DFT results

compound  system  theory  remark  charge state at the electrode Fermi level [e]  number of electrons donated to the metal gate by the defect, Bader partitioning  Bader effective charge of the Si atom (negative = electrons gained) [e]  length of the shortest bond formed by the Si atom, with O [Å]
Si_Hf defect in a Mo(110)/monoclinic HfO2(010)/Mo(110) capacitor (O excess of 5.6 nm⁻²)  10.6 angstrom from the electrode's outer atomic plane at interface no. 2, inside monoclinic HfO2, bonding partners 7 O, 9.4×10¹³ per square centimetre  r²SCAN  one site in one model  0.00  0.02  3.29  1.640